Calculated properties

Formula	System	Theory	Remark	Charge state with minimum formation energy at the Al₀.₂₅Ga₀.₇₅N VBM [e]	Thermodynamically stable charge state at E_F = E_CBM in Al₀.₂₅Ga₀.₇₅N [e]
O interstitial near where Al₂O₃ meets the (0001) face of Al₀.₂₅Ga₀.₇₅N	5.9 Å into the Al0.25Ga0.75N from interface 1, the Ga face, (0001), of Al0.25Ga0.75N against Al2O3, bonded to 1 Al + 3 Ga at charge +2, bonded to 1 Al + 2 Ga at charge -2	HISS	one site in one model; shallow levels aren't counted; includes a wider rearrangement of the stack; the defect moves or rebonds away from this site; its depth differs with its charge	2	-2
missing nitrogen atom with 2 added fluorine atoms near the interface of Si₃N₄ with the polar faces of Al₀.₂₅Ga₀.₇₅N	cation-polar (0001) Al₀.₂₅Ga₀.₇₅N/Si₃N₄ interface #1, site 1.4 Å into Al₀.₂₅Ga₀.₇₅N	TASK	one site in one model; shallow levels aren't counted	1	-1